At the transition-state theory on rev-vdW-DF2//r2SCAN+rVV10 (no better than guessing on published processes) level, the initial uptake of tetrakis(tert-butoxo)hafnium after the inhibitor pyridine (100 Pa; a full layer wherever it stays) on clean Cu(111) surface versus an a-HfO2 surface with 6.7 OH groups per nm² (under 10 Pa of precursor) (remark: this method missed its lab check on sticking probabilities; first steps on ideal surfaces, not a film's selectivity; one patch of a glass that a learned potential made; the limits are for a further step that takes 1 s or no time; this approach missed its lab check on selectivity; uptake on Cu(111) is rough) shows a lower limit of log10 of the uptake rate on Cu(111) over that on HfO2 (250 °C) of -7.8, a lower limit of log10 of the uptake rate on Cu(111) over that on HfO2 (350 °C) of -9.4, a upper limit of log10 of the uptake rate on Cu(111) over that on HfO2 (250 °C) of -4.9 and a upper limit of log10 of the uptake rate on Cu(111) over that on HfO2 (350 °C) of -5.1.